Simulation summary

In-Ga-Zn oxide (amorphous, 2:3:1 metal atomic ratio), In atom (bonded to 5 O; to 6 O without the defect; 2.60 Å from the defect) at an O vacancy with one H 3.4 Å away (charge -1; as H on metal; the missing O was bonded to 2 In, 1 Ga and 1 Zn; the metals nearest to the vacant site are In at 1.5 Å, In at 1.8 Å, In at 2.6 Å, In at 2.8 Å and Ga at 3.4 Å); LAK on r2SCAN geometries (remark: such values missed their lab check, which had only other elements; a learned potential made the glass; metals trap two of the electrons, and in HSE06 such forms are almost never as stable as charge +1); quadrupole coupling C_Q of ¹¹⁵In 168 MHz
OH-terminated amorphous InGaZnO4 (6.9 OH nm⁻²), band of the bend of OH bonded to Ga (one mode per cell) at the reacting site after the step O-SiH2(NHtBu)* + H2O → O-SiH2(OH)* + tBuNH2 (earlier: SiH2(NHtBu)2 binds at O-H and loses NHtBu as tBuNH2), in-plane cell area of 1.2 nm²; rev-vdW-DF2 (remark: such values missed their lab check in r2SCAN+rVV10; one small patch, and a learned potential made the glass; the product may have lower forms); harmonic wavenumber 846 cm-1
wurtzite gallium nitride (#186), (B_Ga + N_i) complex, charge +3, atom: Ga with 4 N at 1.90 to 2.45 Å, 3.3 Å from the defect; HSE06 ΔSCF on r2SCAN geometries (remark: such values missed their lab check, which had only other elements); core-level Ga 2p binding-energy shift (relative to the perfect crystal) 1.70 eV
In-Ga-Zn oxide (amorphous, 3:2:1 metal atomic ratio), In atom (bonded to 6 O; 3.11 Å from the defect) at interstitial H (charge -1; as a hydroxyl; nearest metals Ga at 2.4 Å, In at 2.7 Å, Ga at 2.8 Å, Ga at 3.0 Å and Ga at 3.0 Å); HSE06 on r2SCAN geometries (remark: such values missed their lab check, which had only other elements; a learned potential made the glass; metals trap two of the electrons, and in HSE06 such forms are almost never as stable as charge +1); quadrupole coupling C_Q of ¹¹⁵In 234 MHz
GaF3(01-12) at its sixfold site, reaction Ga(hfac)2* + F* + Hhfac(g) → Ga(hfac)3* + HF(g) at a top Ga atom (originally bonded to 6 F), 2.01 nm² cell; HSE06-D3(BJ)//r2SCAN+rVV10 (remark: not checked against measurements; a state may be metastable); reaction energy of the ligand's uptake 1.08 eV
bare Ru(0001), band of the rock of CH3 bonded to C (2 modes per cell) at the reacting site before the step Et* → CH2=CH2* + H* (earlier: Et is adsorbed alone), 1.0 nm² cell; rev-vdW-DF2 (remark: such values missed their lab check in r2SCAN+rVV10); harmonic wavenumber (intensity-weighted mean) 970 cm-1
Mg-doped polar orthorhombic Hf0.25Zr0.75O2 (Pca2₁) with Mg on 3.12% of cation sites and charge-compensating vacancies on 1.56% of O sites, stress-free, single Zr24Hf7MgO63 special quasirandom structure, collective polarization reversal through the nonpolar tetragonal intermediate; r2SCAN+rVV10; mean travel of the anions relative to the cations 0.537 Å; effective charge of an anion over its travel -1.96 e
Si dangling bond back-bonded to three C atoms near the interface of SiO2 on the polar (0001) and (000-1) faces of 4H-SiC, 0.8 Å into the 4H-SiC from interface 1, the Si face, (0001), of 4H-SiC against SiO2, total charge 0, reaction: Si-H + H′2 → Si-H′ + HH′; HISS (remark: one path at one site in one model; an end point may not be fully relaxed; the products have a lower arrangement; the same calculation in HSE06 missed its lab check); reverse barrier 2.90 eV
reaction CO2* → CO* + O* on Rh(211) precovered with 9.4 CO per nm², in-plane cell area 1.07 nm²; RPBE//rev-vdW-DF2 (remark: it binds differently on the clean surface); energy of the transition state less that on the clean surface, both relative to the gas 1.58 eV
transition state no. 3 in the aqueous HF2⁻ reaction that cleaves the homonuclear Si-Si bond of Si(OH)3-SiF3, a silicon cluster model, 3 further explicit waters, etchant at 1 mol/L, associative path; at this point: Si-O forms and 2 H transfers; ωB97M-V/SMD//B3LYP-D4; intrinsic atomic orbital charge on the central Si 1.97 e; intrinsic atomic orbital charge on the leaving Si 1.35 e
fluorinated monoclinic HfO2(001), with 7.6 bridging F per nm², reacted B2H6 (rearranged), coverage 0.95 per nm²; r2SCAN on r2SCAN+rVV10 geometries (remark: one of several forms of this termination; the surface is metastable, as it has a lower form; other products may be lower); shift of the vacuum level by the adsorbate (relative to the adsorbate-free surface) 0.41 eV
regular Si-Ge bond near the interface of SiO2 on Ge(001), 0.2 Å into the amorphous SiO2 from interface 2, total charge +1, reaction: Si-H-Ge → Si-Ge + H on a nearby anion; DFT (r2SCAN) (remark: one path at one site in one model; an end point may not be fully relaxed; the path dips below its end; the products have a lower arrangement; not checked against measurements); reaction energy (final less initial state) 0.44 eV
amorphous indium zinc oxide with an atomic In:Zn ratio of 5:1, In atom (bonded to 5 O at 2.06 to 2.21 Å) (the higher in coupling of 2 such), quenched sample no. 6, free of defects; LAK on r2SCAN geometries (remark: such values missed their lab check, which had only other elements; a learned potential made the glass); quadrupole coupling C_Q of ¹¹⁵In 331 MHz
zircon (ZrSiO4), point defect v_Si, charge 0, spin 1, about C1 symmetry, nucleus: Si with 4 O at 1.62 to 1.64 Å, 3.07 Å from the atom with the most spin; PBEsol on HSE06 geometries (remark: a lower, rearranged state exists; the state is in doubt); net spin on the atom (in its Voronoi cell) 0.000 electrons
Nb monovacancy in a-Ni60Nb40, unweighted average over sites; RPBE on r2SCAN geometries (remark: not checked against measurements; a learned potential made the glass; only 2 sites gave a value; sites were chosen for an easy hop of the host's atom); barrier for a neighbouring Nb atom to hop in 0.85 eV
BN (boron nitride) (#216), point defect C_B, charge -1, Cs symmetry, atom: the defect's C, with 3 N and 1 B as neighbours; DFT (r2SCAN); single-atom (Einstein) wavenumber (stiffest axis, with all other atoms held) 1015 cm-1; single-atom (Einstein) wavenumber (middle axis, with all other atoms held) 1005 cm-1; single-atom (Einstein) wavenumber (softest axis, with all other atoms held) 828 cm-1
B-niobium pentoxide (#15), point defect Co_Nb; G0W0 from r2SCAN + r2SCAN relaxation energies (remark: less sure for a partly filled d or f shell; a charge may not be stable; the host's gap is unsure; not converged with the cell's size; not checked against measurements); transition level above valence band (-1/-2) 1.58 eV
amorphous In-Ga oxide (In:Ga = 1:1), O atom (neighbours Ga at 1.89 Å (which has 4 O), Ga at 1.93 Å (4 O), Ga at 1.94 Å (4 O); 2.34 Å from the defect) at an O vacancy (charge 0; the missing O was bonded to 2 In and 2 Ga; nearest metals In at 2.0 Å, Ga at 2.0 Å, Ga at 2.4 Å, In at 2.9 Å and In at 3.4 Å), 1 eV broadening, energy scale calibrated to ZnO's measured peak; LAK with a full core hole on r2SCAN geometries (remark: not checked against measurements; a learned potential made the glass); peak cross-section of the O K-edge absorption (1st of 3 peaks) 1.19 Mb; peak cross-section of the O K-edge absorption (2nd of 3 peaks) 0.78 Mb; peak cross-section of the O K-edge absorption (3rd of 3 peaks) 0.43 Mb
amorphous indium gallium oxide with an atomic In:Ga ratio of 1:2, O atom (bonded to 1 In and 2 Ga; 3.89 Å from the defect) at an O vacancy holding one H (charge -1; as H on metal; the missing O was bonded to 3 Ga; nearest metals Ga at 1.9 Å, Ga at 2.1 Å, Ga at 2.4 Å, Ga at 2.7 Å and Ga at 3.4 Å); DFT (r2SCAN) (remark: not checked against measurements; a learned potential made the glass; it may ionize in a larger cell; metals trap two of the electrons, and in HSE06 such forms are almost never as stable as charge +1; without the cell's charged background, about 0.2 eV higher per unit of positive charge; with the core hole its sign may differ); initial-state O 1s binding-energy shift (relative to its element's mean in the defect-free film) -0.72 eV; initial-state O 1s binding-energy shift (relative to the same atom without the defect) -0.40 eV
adsorbate-free Co(0001), surface Co atom (bonded to 9 Co, and to O of the adsorbate; 0.1 Å above the adsorbate-free surface's top heavy atom; one of 3 alike) beside the adsorbed product of the step MoO2Cl2 → MoO2Cl* + Cl*, coverage 1.19 × 10¹⁴ cm⁻²; r2SCAN ΔSCF on r2SCAN+rVV10 geometries (remark: its lab check passed, but had no case like this; the product may have lower forms; about the mean of a spin-split line); core-level Co 2p3/2 binding-energy shift (relative to the substrate's own line) -0.09 eV; initial-state part of the Co 2p3/2 shift (relative to the substrate's own line) -0.12 eV; final-state (screening) part of the Co 2p3/2 shift (relative to the substrate's own line) 0.03 eV
CH3CH2OH* on CH2CHCH2-precovered Mo(110), 2.7 CH2CHCH2 nm⁻², in-plane cell area 1.12 nm²; rev-vdW-DF2; shortest bond from adsorbate O to surface Mo 2.35 Å; longest C-H bond length within the adsorbate 1.11 Å; C-C bond length within the adsorbate 1.51 Å; C-O bond length within the adsorbate 1.46 Å; O-H bond length within the adsorbate 0.99 Å
W (tungsten) (#229), interstitial tungsten atom at the 71° 1/2⟨111⟩ dislocation (mixed character), b = 1/2⟨111⟩, ξ ∥ ⟨111⟩, (110) glide plane, defect repeated periodically every 8.2 Å along the line; DFT-PBEsol (remark: the same calculation in r2SCAN missed its lab check; may not be converged with the cell's size); binding energy to the dislocation (positive if they attract) 9.46 eV
TaN (tantalum nitride) (#189), diffusion of interstitial Cr; optB86b-vdW on r2SCAN geometries (remark: not checked against measurements; may not be converged with the cell's size; a lower path may be missing); solution energy at the highest saddle (against bulk Cr) 8.53 eV
Ni(iPr-dad)2 adsorbed on Ni/Si-terminated NiSi(111) precovered with 3.9 Cl per nm², 1.54 nm² cell, iPr-dad: 1,4-diisopropyl-1,4-diazabutadiene; RPBE//rev-vdW-DF2 (remark: the same calculation in rev-vdW-DF2 missed its lab check on clean surfaces; includes a transfer of charge that depends on the cell, and is probably overstated; the search may have missed a lower arrangement of the layer); adsorption energy (negative if bound) 0.26 eV